{"formula": "tetragonal AgGaS2", "case": "N_{S}, under the most favorable growth conditions for the defect", "xc": "r2SCAN with HSE06 band edges", "formation energy (EF = Eg/2) [eV]": 2.40}
{"formula": "LaSc0.75Pd0.25O3", "sg": "Pnma, #62", "case": "randomly substituted solid solution", "xc": "DFT (r2SCAN)", "site-averaged size of the atomic-sphere spin moment on palladium [Bohr magnetons]": 0.39}
{"formula": "Ba2Nb2O7", "sg": "Cmc21", "case": "Ba vacancy, site 4a at 0 0.05 0", "xc": "r2SCAN with HSE06 band edges", "no-phonon line energy for electron trapping by the defect in charge state +1 [eV]": 3.18, "Franck-Condon shift dFC for capture of an electron by a center of charge +1 [eV]": 1.18, "mean phonon energy of the q → q − 1 electron-capture transition with q = +1 [meV]": 88, "Huang–Rhys factor S (lower bound, electron capture, q = +1)": 13.4, "classical CC-diagram barrier to nonradiative electron trapping by a defect of charge +1 [eV]": 0.85, "PL peak position for radiative electron capture by the +1 charge state [eV]": 2.00}
{"formula": "Li8N2Te", "sg": "I41md, #109", "case": "vanadium at the Li position, Wyckoff site 8b, x = 0, y = 0.15, z = 0.18", "xc": "DD-RSH-CAM", "(+/0) thermodynamic transition level above the valence band edge [eV]": 3.25, "(+/0) thermodynamic transition level below the conduction band edge [eV]": 0.73, "(0/-) thermodynamic transition level above the valence band edge [eV]": 3.71, "(0/-) thermodynamic transition level below the conduction band edge [eV]": 0.28}